SnCs2F6 (space group Fm-3m, cubic), lattice parameters set to Cs2GeF6 values / PBEsol / static dielectric constant: 5.7